optB88-vdW//r2SCAN+rVV10 gives the reaction [CH3O3S]* + Mo(CO)6 → [CH3O3S]Mo(CO)5* + CO at a full inhibitor layer of methanesulfonic acid (bound by MeSO3H → CH3SO3* + ½ H2; 5.9 per nm²) on bare Mo(110) (1.54 nm² cell) (remark: not checked against measurements) a transition-state energy (relative to the separated reactants) of 0.81 eV, an activation barrier (from the adsorbed state) of 1.39 eV, a reaction energy (from the separated reactants to the adsorbed products) of 0.04 eV and a reaction energy (from the separated reactants to the separated products) of 0.24 eV.

rev-vdW-DF2//r2SCAN+rVV10 gives the reaction Ru(tmm)(CO)3 → Ru(tmm)(CO)2* + CO* (Ru(tmm)(CO)3 = tricarbonyl(trimethylenemethane)ruthenium) at a full inhibitor layer of acetylacetone (enol) (bound by Hacac → C5H7O2* + ½ H2; 2.7 per nm²), less one molecule per cell, on bare Cu(111) slab (in-plane cell area 1.48 nm²) (remark: not checked against measurements; an unconfirmed saddle; the inhibitors move aside, over an unknown barrier) a transition-state energy (relative to the separated reactants) of 0.04 eV, an activation barrier (from the adsorbed state) of 0.51 eV and a shift of the transition-state energy by the inhibitor (inhibited less uninhibited surface, each at its best site) of 0.11 eV.